Calculated properties

At the GGA-PBEsol level, HfMoO5 [Pm] (remark: doubtful) shows a hole effective mass mh* harmonically averaged over directions of 2.689 m₀.
At the HSEsol+SOC level, the (110) surface plane of tetragonal Ti2NbRh3 [No. 123] (4.1 Å film) shows an average DOS within approximately ±0.2 eV of the Fermi level of 0.795 states/eV per atom.
According to MS-B86bl, a neutral Ge vacancy in Ca2AlGeP [P21/m] (30-atom cell, from the pure elements) (remark: doubtful: it includes the strain energy of another functional's geometry) has a formation energy of 2.24 eV.
According to GGA-PBEsol, monoclinic Be4SbAsN6 [No. 8] has an average volume per atom of 9.2 Å³/atom.
At the r²SCAN level, P(Te) (8-fold site) in orthorhombic Y7Co2Te2 [No. 44] (1 in 6) shows a substitution energy of 0.13 eV.
According to TASK, the (101) surface plane of tetragonal Ti3FeIr2 [No. 123] (14.0 Å film) has a workfunction of 3.08 eV.
At the optB86b-vdW level, tetragonal Cd4S3Te [No. 115] shows a calculated widest gap in the density of states around EF of 0.457 eV and a calculated E_LUMO − E_HOMO of 0.457 eV.
According to r²SCAN, CaAu4P2 [P42/mnm] has a density of 11.10 g/cm^3, an average nearest-neighbor distance ⟨dNN⟩ of 2.469 Å, a lattice constant a of 8.022 Å, a length of lattice vector c of 4.139 Å and an avg. distance from Au to its 9 NNs of 2.915 Å.
At the MACE-MPA-0 (machine-learned potential) level, monoclinic La4IrRh3Au2 [No. 8] shows a speed of sound (shear waves, polycrystal) of 1.511 km/s and a ΘD (elastic) of 176.9 K.
At the HSE06+D3(BJ) level, hexagonal ZrSeTe [No. 186] (remark: doubtful) shows a calculated band gap Eg of 0.23 eV.
According to PBEsol+DMFT, the (100) surface of MnB [Cmcm] (5.8 Å film) has a long-time d-shell moment in the paramagnet (maximum over sites) of 3.439 μ_B and a largest instantaneous d-shell moment m_inst of 3.619 μ_B.
According to GGA-PBEsol, orthorhombic LiMg2InSe4 [No. 40] has a calculated band gap Eg of 1.20 eV.
At the GGA-PBEsol level, a (101) thin film of Ca3W2N6 (about 8 Å thick (on the ordered crystal's own axes), with P for the outermost N) shows an electron affinity of 4.36 eV.
According to r²SCAN, Bi(Sb) in tetragonal Sc2SbO2 [No. 139] (1 in 5) has an average DOS within approximately ±0.4 eV of the Fermi level of 0.122 states/eV per atom.
According to PET-MAD-S 1.6 (machine-learned potential), monoclinic Ba9LaAu4Bi2 [No. 12] (middle pair) has a pair association energy (negative favors association) of -0.005 eV.
At the PET-OMat-S (machine-learned potential) level, B(Ge) in chalcopyrite ZnGeP2 (1 in 8) shows a substitution energy of 0.55 eV.
According to r²SCAN, Al(Si) (next to 6 Pt and 3 Zr) in monoclinic Zr3Pt4Si4 [No. 12] (1 in 12) has a substitution energy of -0.30 eV.
At the r²SCAN level, Vac(Pt)× in orthorhombic W3Ru3Pt2 [No. 47] (32-atom cell) shows an average DOS within approximately ±0.4 eV of the Fermi level of 0.650 states/eV per atom.
According to PBEsol+D3(BJ), a 2D form of tetragonal PH4Br [No. 129] (1 layer) has an IP of 5.92 eV.
At the HSE level, the (110) surface of Zr2NbBi [P4/mmm] (15.5 Å film) shows a workfunction of 4.07 eV.
At the r²SCAN level, Sn(Zr) (next to 3 C) in trigonal Zr3AlCN [No. 164] (1 in 18) shows a substitution energy of 3.58 eV.
At the SevenNet-l3i5 (machine-learned potential) level, Si substituting for As (site 2 of 2) in Cs2As3 [Fmmm] (1 in 18) shows a substitution energy of 0.71 eV.
According to r2SCAN+D3(BJ), a sheet of CuV2F12 [P-1] (1 layer) has an IP of 8.24 eV.
According to rVV10, a 2D form of 2H-VSe2 [No. 194] (2 layers) has an average DOS within approximately ±0.2 eV of the Fermi level of 0.274 states/eV per atom, a spin polarization ratio near the Fermi energy of -68.55 %, a maximum site-projected spin moment of 0.964 μ_B, a MAE (positive for easy axis) of -0.161 meV per atom, a MCA energy per film area (positive: easy axis, negative: easy plane) of -1.559 mJ/m² and an orbital magnetic moment of the most magnetic element of -0.004 μ_B.
According to r²SCAN, monoclinic YScSe2O6F2 [No. 6] has an average volume per atom of 15.5 Å³/atom.
At the r2SCAN+rVV10 level, monoclinic In8MgSe7 [No. 8] (close pair) shows a minimum Mg–Mg separation of 4.593 Å.
According to OFR2, hexagonal Pt3In2 [No. 194] (remark: doubtful) has an average DOS within approximately ±0.4 eV of the Fermi level of 0.225 states/eV per atom.
At the BEEF-vdW level, H(i)× in tetragonal USiS [No. 129] (24-atom cell) shows an average DOS within approximately ±0.4 eV of the Fermi level of 1.435 states/eV per atom, a spin polarization ratio near the Fermi energy of 66.08 %, a net spin magnetic moment per cell of 15.38 μ_B and a maximum site-projected spin moment of 1.891 μ_B.
According to r2SCAN+rVV10, Se substituting for Te in WMo2S5Te [P3m1] (1 in 7) has a substitution energy of -1.11 eV.
According to PBE0@PBE, the (11-20) surface of Ba2TlPCl2 [P-6m2] (6.7 Å film) has an electron affinity of 1.91 eV.
At the mBEEF level, Ag substituting for Pt in MgPt2Ga [P4/mmm] (1 in 16) shows an average DOS within approximately ±0.4 eV of the Fermi level of 0.280 states/eV per atom.
At the r2SCAN+D3(BJ) level, the (001) surface plane of tetragonal Ra2GeO4 [No. 139] (20.0 Å film) shows an electron affinity of 0.55 eV.